{"formula": "elemental rhodium", "sg": "R3̄m", "xc": "DFT-HSE06", "electronic DOS in a window of about ±0.2 eV centered on the Fermi energy [states/eV per atom]": 0.963, "average band velocity magnitude at EF [10⁵ m/s]": 5.681}
{"formula": "Y₂CS", "sg": "P6₃/mmc", "xc": "DFT-PBEsol", "isotropic shear modulus μ (Hill approximation) [GPa]": 77.07, "E_Hill [GPa]": 188.2, "C11 [GPa]": 211.3, "C12 [GPa]": 64.24, "C13 [GPa]": 56.52, "C33 [GPa]": 234.5}